NiW₃B₄ in Cm, +1.8% shear, axes [100] and [010]
functional: MACE-MPA-0 (machine-learned potential)
total energy per atom referenced to zero strain: 1.499 meV per atom
shearing stress (τ): 2.698 GPa

Mn2CoGa in F-43m, +3.6% biaxial strain in the (001) plane, other dimensions held
functional: SevenNet-l3i5 (machine-learned potential)
total energy per atom referenced to zero strain: 14.78 meV per atom
average of the two in-plane principal stresses (tension taken as positive): 5.137 GPa

MgZn₄SSe₄ in I4̄m2, +2% strain applied along the [001] axis
functional: r²SCAN+D4
total energy per atom referenced to zero strain: 1.390 meV per atom
uniaxial stress (tension positive): 1.016 GPa

RuSe₂ in C2/m, +3.6% shear, axes [001] and [010]
functional: SCAN+rVV10
total energy per atom referenced to zero strain: 5.723 meV per atom
shearing stress (τ): 2.500 GPa

Ca₃SiO in Imma, -3.6% strain applied along the [010] axis
functional: GGA-PBEsol
total energy per atom referenced to zero strain: 10.78 meV per atom
uniaxial stress (tension positive): -4.935 GPa

BeZnSeTe in Pmm2, +1.2% strain applied along the [001] axis
functional: r²SCAN
total energy per atom referenced to zero strain: 0.661 meV per atom
uniaxial stress (tension positive): 0.813 GPa

SrLa₂SnO₆ in R3̄, -1.5% strain applied along the [112̄0] axis
functional: WC
total energy per atom referenced to zero strain: 1.663 meV per atom
uniaxial stress (tension positive): -2.213 GPa

Mg₂STe in R3m, biaxially strained by +4.5% in the (0001) plane
functional: LAK
total energy per atom referenced to zero strain: 29.32 meV per atom
average of the two in-plane principal stresses (tension taken as positive): 3.477 GPa

InAl₃P₂Sb₂ in Cm, biaxially strained by -1% in the (001) plane
functional: LDA
total energy per atom referenced to zero strain: 1.809 meV per atom
average of the two in-plane principal stresses (tension taken as positive): -1.147 GPa

Li₂O in P4₂/mnm, under uniaxial strain of +1.5% in the [100] direction, other dimensions fixed
functional: rigid-ion Morse (force field)
total energy per atom referenced to zero strain: 0.549 meV per atom
uniaxial stress (tension positive): 1.185 GPa

GaAl₃As₂Sb₂ in P3m1, +1.12% shear, axes [0001] and [112̄0]
functional: PET-OMat-S (machine-learned potential)
total energy per atom referenced to zero strain: 0.274 meV per atom
shearing stress (τ): 0.293 GPa

cubic perovskite KTaO₃, +1.8% shear, axes [001] and [110]
functional: GGA-PBEsol
total energy per atom referenced to zero strain: 1.276 meV per atom
shearing stress (τ): 1.794 GPa

Mg₂Cd₃Se₅ in I4̄m2, biaxially strained by -0.5% in the (001) plane
functional: GGA-PBEsol
total energy per atom referenced to zero strain: 0.182 meV per atom
average of the two in-plane principal stresses (tension taken as positive): -0.214 GPa

zinc-blende CdSe, -3% strain applied along the [110] axis
functional: bond-order (force field)
total energy per atom referenced to zero strain: 5.177 meV per atom
uniaxial stress (tension positive): -2.017 GPa

AlB2N3 in P3m1, +0.5% uniaxial strain along [11-20]
functional: PET-OMAD-S (machine-learned potential)
total energy per atom referenced to zero strain: 0.294 meV per atom
uniaxial stress (tension positive): 2.480 GPa

Cd₆Te₅Se in Cm, biaxially strained by +2.25% in the (010) plane
functional: bond-order (force field)
total energy per atom referenced to zero strain: 6.744 meV per atom
average of the two in-plane principal stresses (tension taken as positive): 1.449 GPa

Si₇Ge₉ in P3m1, +2.4% strain applied along the [0001] axis
functional: r²SCAN
total energy per atom referenced to zero strain: 7.237 meV per atom
uniaxial stress (tension positive): 4.423 GPa

tetragonal SrC₂ in I4/mmm, biaxially strained by -1.2% in the (110) plane
functional: vdW-DF-cx
total energy per atom referenced to zero strain: 2.846 meV per atom
average of the two in-plane principal stresses (tension taken as positive): -2.058 GPa

MgO in Fm-3m, +2% uniaxial strain along [001]
functional: LDA
total energy per atom referenced to zero strain: 2.901 meV per atom
uniaxial stress (tension positive): 4.984 GPa

InAl₂NAs₂ in P3m1, biaxially strained by -0.5% in the (0001) plane
functional: r²SCAN
total energy per atom referenced to zero strain: 0.635 meV per atom
average of the two in-plane principal stresses (tension taken as positive): -0.952 GPa

AlBAs2 in P-4m2, -0.75% biaxial strain in the (001) plane
functional: PET-MAD-S 1.6 (machine-learned potential)
total energy per atom referenced to zero strain: 1.136 meV per atom
average of the two in-plane principal stresses (tension taken as positive): -1.362 GPa

NbRhSn half-Heusler, -0.75% strain applied along the [111] axis
functional: PET-MAD-S 1.6 (machine-learned potential)
total energy per atom referenced to zero strain: 0.495 meV per atom
uniaxial stress (tension positive): -1.115 GPa

MgCdSSe in P3m1, biaxially strained by +3% in the (0001) plane
functional: LDA
total energy per atom referenced to zero strain: 12.22 meV per atom
average of the two in-plane principal stresses (tension taken as positive): 2.444 GPa

Co₂C in Pnnm, ε_biax = -2.25% in the (001) plane, all other strains zero
functional: PET-OMat-S (machine-learned potential)
total energy per atom referenced to zero strain: 17.36 meV per atom
average of the two in-plane principal stresses (tension taken as positive): -14.41 GPa